With binary-encounter-Bethe (BEB) theory on Hartree-Fock orbitals with an ωB97M-V threshold, we obtain for gaseous RuI2(CO)2 (name: dicarbonyldiiodoruthenium) (remark: not checked against measurements; Hartree-Fock's electronic state may differ from DFT's) a total electron-impact ionization cross section at 10 eV of 0.648 Å², a total electron-impact ionization cross section at 12 eV of 2.37 Å², a total electron-impact ionization cross section at 15 eV of 5.26 Å², a total electron-impact ionization cross section at 20 eV of 9.30 Å², a total electron-impact ionization cross section at 30 eV of 14.9 Å² and a total electron-impact ionization cross section at 50 eV of 18.8 Å².